Computed values

Calculations on an isolated sheet of As₂O₃ [C2] (3-layer-thick film) with r2SCAN+rVV10 yield an ionisation energy of 6.13 eV.
With GGA-PBEsol, we obtain for CdAl₄As₄Se [R3m] (remark: without LO-TO splitting) a highest phonon wavenumber at q = 0 (without LO–TO splitting) of 382 1/cm.
With HISS, we obtain for a neutral H interstitial in MoNiB2 [P21/m] (32-atom cell) an average DOS within approximately ±0.4 eV of the Fermi level of 0.183 states/eV per atom.
Calculations on v(Te) (q = 0) in HfZrCTe [P6₃mc] (simulation box of 32 atoms) with GGA-PBEsol yield an average DOS within approximately ±0.4 eV of the Fermi level of 0.320 states/eV per atom.
With r²SCAN, we obtain for Inᵢ (q = 0) in Sr₂In [P31m] (27-atom supercell, Sr-rich conditions) a defect formation enthalpy ΔH_f of 0.10 eV.
With PET-OMat-S (machine-learned potential), we obtain for Fe2P-type Pt₂Ge a V/N of 15.9 Å³ per atom.
Calculations on NaAlP₂S₆ [Fdd2] with MGGAC yield a calculated max. energy gap near E_F of 3.584 eV and a calculated occupied-unoccupied gap of 3.584 eV.
Calculations on the InGa₄PAs₄ (112̄0) surface [R3m] (6.0 Å thick) with HSE06 yield an average distance from each atom to its closest neighbor of 2.435 Å, a film thickness (nucleus to nucleus) of 4.878 Å and a minimum nearest-neighbour distance of 2.327 Å.
Calculations on a neutral Te vacancy in a sheet of Ga2TeSe (32-atom cell) with HSE06 yield an ionisation energy of 5.65 eV.
With LAK, we obtain for Acᵢ (q = 0) in AcHgO₆I [P312] (27-site supercell, all Δμ = 0 relative to the elemental phases) (remark: doubtful: it includes the strain energy of another functional's geometry) a defect formation enthalpy ΔH_f of -1.46 eV.
With r²SCAN, we obtain for v(Nb) (q = 0) in TiNbCo₆ [Fm3̄m] (simulation box of 32 atoms) an average DOS within approximately ±0.4 eV of the Fermi level of 0.774 states/eV per atom, a spin polarisation near the Fermi level of -83.71 %, a net μ_spin per cell of 22.94 μ_B and a maximum site-projected spin moment of 1.501 μ_B.
Calculations on Cu₅Si [P6̄2m] with LDA yield a calculated bandgap of 0.00 eV.
Calculations on Hf₃Nb₃SnSi [R3̄] with BEEF-vdW (remark: doubtful: it includes the strain energy of another functional's geometry) yield a ΔH_f of -0.21 eV atom⁻¹.
With GGA-PBEsol, we obtain for the MnCu₄S₅ (100) surface [I4̄] (16.2 Å thick) a net spin moment of 0.10 Bohr magnetons per atom.
With MACE-MPA-0 (machine-learned potential), we obtain for HfNi₅RuZn [Amm2] a transverse sound velocity v_t of the polycrystalline aggregate of 2.325 km s⁻¹ and a θ_D from the mean sound velocity of 332.9 K.
With r2SCAN+SOC, we obtain for the Mg₂ZrIr₃ (010) surface [Cmmm] (20.1 Å thick) an E_surf of 2.27 J/m^2.
Calculations on v(Sr) (q = 0) in Ba₃Sr₂Al₅Sn [P6̄m2] (33-site supercell, all Δμ = 0 relative to the elemental phases) with SevenNet-0 (machine-learned potential) yield a defect formation enthalpy ΔH_f of 1.04 eV.
Calculations on MgHgZnCdS₄ [Cm] with r2SCAN0 yield a calculated bandgap of 3.03 eV.
With HSE12s, we obtain for Sn(Ge) (site 2 of 4) in Ta₅V₅Ge₆ [Amm2] (site fraction 1/12) an average DOS within approximately ±0.4 eV of the Fermi level of 0.413 states/eV per atom.
Calculations on a (001) film of ScZnIn2 (about 7 Å thick ({0001} on the underlying hexagonal axes), with Mg for the outermost In) with GGA-PBEsol yield an average DOS within approximately ±0.2 eV of the Fermi level of 0.756 states/eV per atom.
With HSE06, we obtain for Pt₃Ag₂ [I4/mmm] a calculated bandgap of 0.00 eV.
With r²SCAN, we obtain for Bi(Te) in Cs₂TeO₃ [P3] (site fraction 1/6) a calculated max. energy gap near E_F of 3.095 eV and a calculated occupied-unoccupied gap of 0.805 eV.
Calculations on the (110) surface of SnGe2 [Imma] (4.0 Å film, hydrogen-capped) with GGA-PBEsol yield an ionisation energy of 5.62 eV.
Calculations on the MgRuNiGa (110) surface [F4̄3m] (8.4 Å thick) with HSE06 (remark: doubtful) yield an average DOS within approximately ±0.2 eV of the Fermi level of 0.436 states/eV per atom.
With GGA-PBEsol, we obtain for Cs₂AuH₅ [I4mm] a bulk modulus of 12 GPa.
Calculations on the Na₂LiRhH₆ (110) surface [Fm3̄m] (5.1 Å thick) with MS-B86bl (remark: doubtful: the run may have ended in a false, metastable or unconverged electronic or spin state) yield a CBM depth below vacuum of 2.37 eV.
Calculations on Y(Sc) (q = 0) in Mg₂Y₃Sc [P4/mmm] (simulation box of 54 atoms) with WC yield an average DOS within approximately ±0.4 eV of the Fermi level of 1.365 states/eV per atom.
Calculations on the PtNi₂Cu₃ (112̄0) surface [P6̄m2] (5.2 Å thick) with SevenNet-0 (machine-learned potential) yield an E_surf of 1.62 J/m^2.
Calculations on Ba4PdAu [C2/c] with HISS yield a calculated bandgap of 0.00 eV.
With MACE-MPA-0+D3(BJ) (machine-learned potential), we obtain for Se(Cl) (site 2 of 2) in InClBr₂ [P1] (site fraction 1/8) a substitution energy E_sub of 2.12 eV.
Calculations on hexagonal Rb₂GeF₆ [P6₃mc] with GGA-PBEsol yield a calculated max. energy gap near E_F of 6.154 eV and a calculated occupied-unoccupied gap of 6.154 eV.
Calculations on v(Al) (q = 0) (next to 1 As and 3 Sb) in Al₄P₂AsSb [P3m1] (simulation box of 72 atoms) with LDA (remark: doubtful: the moment doesn't fit the electron count, so bands are partly filled on this k-mesh) yield a net μ_spin per cell of 0.503 μ_B and a maximum site-projected spin moment of 0.030 μ_B.